{"compound": "oxygen interstitial near the heterointerface of an amorphous Al2O3 film on amorphous InGaZn4O7", "system": "7.0 Å into the amorphous InGaZn4O7 from interface 2, bonded to 1 In + 3 Zn at charge +2, bonded to 1 Ga + 2 In + 1 Zn at charge -2, Fermi level at the VBM of amorphous InGaZn4O7, against O2 molecules", "method": "HSE06", "remark": "one site in one model; the defect moves or rebonds away from this site; not checked against measurements", "E_f (q = +2) [eV]": -0.83, "E_f (q = +1) [eV]": -0.08, "E_f (q = 0) [eV]": 0.84, "E_f (q = -1) [eV]": 2.80}
{"compound": "amorphous SiO2 with 4.1 OH per nm²", "system": "reaction EtSH → SEt* + H* (by S-H scission, opening one of the surface's Si-O bonds; EtSH = ethanethiol), 1.45 nm² cell", "method": "rev-vdW-DF2//r²SCAN+rVV10", "remark": "r2SCAN+rVV10 missed its lab check on barriers; a lower path may exist; one patch of a glass that a learned potential made; the slab has a lower form", "E_TS − E_IS, with the adsorbed state as initial state (IS) [eV]": 1.72, "transition-state energy relative to the separated reactants [eV]": 0.92}